Calculated properties

Task: estimate the binary-encounter-Bethe (BEB) theory on G0W0 levels//ωB97X-D3(BJ) result for gaseous SnHF (name: fluorohydridotin) (remark: not checked against measurements).
Answer: total EI cross section (10 eV) 0.0846 Å², total EI cross section (12 eV) 0.493 Å², total EI cross section (15 eV) 1.20 Å², total EI cross section (20 eV) 2.52 Å², total EI cross section (30 eV) 4.19 Å² and total EI cross section (50 eV) 5.40 Å²

Task: estimate the binary-encounter-Bethe (BEB) theory on Hartree-Fock orbitals with an ωB97M-V threshold result for gaseous SbH2(NEt2) (name: (diethylamido)dihydridoantimony) (remark: not checked against measurements).
Answer: total EI cross section (10 eV) 0.532 Å², total EI cross section (12 eV) 1.31 Å², total EI cross section (15 eV) 3.16 Å², total EI cross section (20 eV) 7.16 Å², total EI cross section (30 eV) 13.0 Å² and total EI cross section (50 eV) 17.5 Å²

Task: estimate the binary-encounter-Bethe (BEB) theory on G0W0 levels//ωB97X-D3(BJ) result for gaseous GeMe3Et (name: ethyltrimethylgermane) (remark: not checked against measurements).
Answer: total EI cross section (10 eV) 0.00711 Å², total EI cross section (12 eV) 0.704 Å², total EI cross section (15 eV) 2.67 Å², total EI cross section (20 eV) 7.46 Å², total EI cross section (30 eV) 14.1 Å² and total EI cross section (50 eV) 19.0 Å²

Q: What does binary-encounter-Bethe (BEB) theory on G0W0 levels//ωB97X-D3(BJ) give for gaseous IrCl3 (name: iridium trichloride) (remark: not checked against measurements)?
A: The total EI cross section (10 eV) is 0.0234 Å², the total EI cross section (12 eV) is 0.590 Å², the total EI cross section (15 eV) is 2.59 Å², the total EI cross section (20 eV) is 6.59 Å², the total EI cross section (30 eV) is 11.7 Å² and the total EI cross section (50 eV) is 15.6 Å².

Task: estimate the binary-encounter-Bethe (BEB) theory on G0W0 levels//ωB97X-D3(BJ) result for gaseous RhI3 (name: rhodium triiodide) (remark: not checked against measurements; a ground state's spin is unsure).
Answer: total EI cross section (10 eV) 0.741 Å², total EI cross section (12 eV) 2.99 Å², total EI cross section (15 eV) 7.30 Å², total EI cross section (20 eV) 12.6 Å², total EI cross section (30 eV) 18.9 Å² and total EI cross section (50 eV) 22.6 Å²

Task: estimate the binary-encounter-Bethe (BEB) theory on G0W0 levels//ωB97X-D3(BJ) result for gaseous MoCl5(AsH3) (name: (arsine)pentachloromolybdenum) (remark: not checked against measurements).
Answer: total EI cross section (10 eV) 0.0533 Å², total EI cross section (12 eV) 1.01 Å², total EI cross section (15 eV) 4.76 Å², total EI cross section (20 eV) 11.9 Å², total EI cross section (30 eV) 20.8 Å² and total EI cross section (50 eV) 27.2 Å²

Q: What does binary-encounter-Bethe (BEB) theory on G0W0 levels//ωB97X-D3(BJ) give for gaseous Mn(CF3)(CO)5 (name: pentacarbonyl(trifluoromethyl)manganese) (remark: not checked against measurements)?
A: The total EI cross section (10 eV) is 0.130 Å², the total EI cross section (12 eV) is 0.593 Å², the total EI cross section (15 eV) is 1.35 Å², the total EI cross section (20 eV) is 4.60 Å², the total EI cross section (30 eV) is 11.8 Å² and the total EI cross section (50 eV) is 19.3 Å².

Q: What does binary-encounter-Bethe (BEB) theory on G0W0 levels//ωB97X-D3(BJ) give for gaseous B(OEt)2 (name: diethoxoboron) (remark: not checked against measurements)?
A: The total EI cross section (10 eV) is 0.207 Å², the total EI cross section (12 eV) is 0.483 Å², the total EI cross section (15 eV) is 1.78 Å², the total EI cross section (20 eV) is 5.22 Å², the total EI cross section (30 eV) is 10.6 Å² and the total EI cross section (50 eV) is 15.4 Å².

Q: What does binary-encounter-Bethe (BEB) theory on G0W0 levels//ωB97X-D3(BJ) give for gaseous SeH(SiH3) (name: hydrido(silyl)selenium) (remark: not checked against measurements)?
A: The total EI cross section (10 eV) is 0.128 Å², the total EI cross section (12 eV) is 0.657 Å², the total EI cross section (15 eV) is 2.14 Å², the total EI cross section (20 eV) is 4.65 Å², the total EI cross section (30 eV) is 7.75 Å² and the total EI cross section (50 eV) is 9.51 Å².

Task: estimate the binary-encounter-Bethe (BEB) theory on G0W0 levels//ωB97X-D3(BJ) result for gaseous Rh(PF3)3 (name: tris(trifluorophosphine)rhodium) (remark: not checked against measurements).
Answer: total EI cross section (10 eV) 0.298 Å², total EI cross section (12 eV) 1.10 Å², total EI cross section (15 eV) 2.44 Å², total EI cross section (20 eV) 5.70 Å², total EI cross section (30 eV) 12.8 Å² and total EI cross section (50 eV) 20.0 Å²

Q: What does binary-encounter-Bethe (BEB) theory on G0W0 levels//ωB97X-D3(BJ) give for gaseous AsBr2 (name: arsenic dibromide) (remark: not checked against measurements)?
A: The total EI cross section (10 eV) is 0.175 Å², the total EI cross section (12 eV) is 0.955 Å², the total EI cross section (15 eV) is 3.28 Å², the total EI cross section (20 eV) is 6.56 Å², the total EI cross section (30 eV) is 10.4 Å² and the total EI cross section (50 eV) is 12.7 Å².

Q: What does binary-encounter-Bethe (BEB) theory on G0W0 levels//ωB97X-D3(BJ) give for gaseous CF2CFCF2 (name: pentafluoroallyl radical) (remark: not checked against measurements)?
A: The total EI cross section (10 eV) is 0.116 Å², the total EI cross section (12 eV) is 0.287 Å², the total EI cross section (15 eV) is 0.645 Å², the total EI cross section (20 eV) is 1.75 Å², the total EI cross section (30 eV) is 4.85 Å² and the total EI cross section (50 eV) is 8.44 Å².

Task: estimate the binary-encounter-Bethe (BEB) theory on G0W0 levels//ωB97X-D3(BJ) result for gaseous WPhF5 (name: pentafluoro(phenyl)tungsten) (remark: not checked against measurements).
Answer: total EI cross section (10 eV) 0.0458 Å², total EI cross section (12 eV) 0.658 Å², total EI cross section (15 eV) 2.01 Å², total EI cross section (20 eV) 6.07 Å², total EI cross section (30 eV) 13.3 Å² and total EI cross section (50 eV) 20.1 Å²

Task: estimate the binary-encounter-Bethe (BEB) theory on G0W0 levels//ωB97X-D3(BJ) result for gaseous CClBrI (name: bromochloroiodomethyl radical) (remark: not checked against measurements).
Answer: total EI cross section (10 eV) 0.189 Å², total EI cross section (12 eV) 1.10 Å², total EI cross section (15 eV) 3.44 Å², total EI cross section (20 eV) 7.14 Å², total EI cross section (30 eV) 11.7 Å² and total EI cross section (50 eV) 14.7 Å²

Task: estimate the binary-encounter-Bethe (BEB) theory on G0W0 levels//ωB97X-D3(BJ) result for gaseous AlBr3(PMe3) (name: tribromo(trimethylphosphine)aluminium) (remark: not checked against measurements).
Answer: total EI cross section (10 eV) 0.0288 Å², total EI cross section (12 eV) 1.83 Å², total EI cross section (15 eV) 6.05 Å², total EI cross section (20 eV) 13.2 Å², total EI cross section (30 eV) 22.3 Å² and total EI cross section (50 eV) 28.4 Å²

Q: What does binary-encounter-Bethe (BEB) theory on G0W0 levels//ωB97X-D3(BJ) give for gaseous WOS2 (name: oxodisulfidotungsten) (remark: not checked against measurements)?
A: The total EI cross section (10 eV) is 0.113 Å², the total EI cross section (12 eV) is 1.06 Å², the total EI cross section (15 eV) is 3.41 Å², the total EI cross section (20 eV) is 6.87 Å², the total EI cross section (30 eV) is 11.2 Å² and the total EI cross section (50 eV) is 14.1 Å².

Q: What does binary-encounter-Bethe (BEB) theory on G0W0 levels//ωB97X-D3(BJ) give for gaseous AuCl(C2H4) (name: chloro(ethylene)gold) (remark: not checked against measurements)?
A: The total EI cross section (10 eV) is 0.0264 Å², the total EI cross section (12 eV) is 0.829 Å², the total EI cross section (15 eV) is 2.85 Å², the total EI cross section (20 eV) is 6.30 Å², the total EI cross section (30 eV) is 11.1 Å² and the total EI cross section (50 eV) is 14.8 Å².

Task: estimate the binary-encounter-Bethe (BEB) theory on G0W0 levels//ωB97X-D3(BJ) result for gaseous [CuBr]2 (name: copper monobromide dimer) (remark: not checked against measurements).
Answer: total EI cross section (10 eV) 0.115 Å², total EI cross section (12 eV) 0.846 Å², total EI cross section (15 eV) 2.58 Å², total EI cross section (20 eV) 5.13 Å², total EI cross section (30 eV) 8.74 Å² and total EI cross section (50 eV) 12.3 Å²

Task: estimate the binary-encounter-Bethe (BEB) theory on G0W0 levels//ωB97X-D3(BJ) result for gaseous SeOCl (name: chlorooxoselenium) (remark: not checked against measurements).
Answer: total EI cross section (10 eV) 0.0179 Å², total EI cross section (12 eV) 0.182 Å², total EI cross section (15 eV) 1.11 Å², total EI cross section (20 eV) 3.09 Å², total EI cross section (30 eV) 5.81 Å² and total EI cross section (50 eV) 8.09 Å²

Q: What does binary-encounter-Bethe (BEB) theory on G0W0 levels//ωB97X-D3(BJ) give for gaseous ZnMe(OSiMe3) (name: methyl(trimethylsiloxo)zinc) (remark: not checked against measurements)?
A: The total EI cross section (10 eV) is 0.00399 Å², the total EI cross section (12 eV) is 0.581 Å², the total EI cross section (15 eV) is 2.58 Å², the total EI cross section (20 eV) is 7.21 Å², the total EI cross section (30 eV) is 13.8 Å² and the total EI cross section (50 eV) is 19.2 Å².

Q: What does binary-encounter-Bethe (BEB) theory on G0W0 levels//ωB97X-D3(BJ) give for gaseous GeMe(OMe)2 (name: dimethoxo(methyl)germanium) (remark: not checked against measurements)?
A: The total EI cross section (10 eV) is 0.200 Å², the total EI cross section (12 eV) is 0.740 Å², the total EI cross section (15 eV) is 2.17 Å², the total EI cross section (20 eV) is 5.73 Å², the total EI cross section (30 eV) is 11.0 Å² and the total EI cross section (50 eV) is 15.4 Å².

Task: estimate the binary-encounter-Bethe (BEB) theory on Hartree-Fock orbitals with an ωB97M-V threshold result for gaseous FeCl2(CO)4 (name: tetracarbonyldichloroiron) (remark: not checked against measurements).
Answer: total EI cross section (10 eV) 0.0688 Å², total EI cross section (12 eV) 0.499 Å², total EI cross section (15 eV) 2.37 Å², total EI cross section (20 eV) 5.40 Å² and total EI cross section (30 eV) 11.3 Å²

Q: What does binary-encounter-Bethe (BEB) theory on Hartree-Fock orbitals with an ωB97M-V threshold give for gaseous CoF(CO) (name: carbonylfluorocobalt) (remark: not checked against measurements)?
A: The total EI cross section (10 eV) is 0.0127 Å², the total EI cross section (12 eV) is 0.124 Å² and the total EI cross section (15 eV) is 0.378 Å².